{"compound": "NaPb2RhO6", "space_group": "R3", "method": "HSE", "calculated VBM–CBM gap [eV]": 0.00}
{"compound": "C16H14N2OS", "space_group": "P21", "method": "HSE", "calculated VBM–CBM gap [eV]": 2.65}
{"compound": "RbTl2NpCl8", "space_group": "P2/m", "method": "HSE", "calculated VBM–CBM gap [eV]": 0.23}
{"compound": "Mo8W3", "space_group": "C2/m", "method": "r²SCAN", "calculated VBM–CBM gap [eV]": 0.00}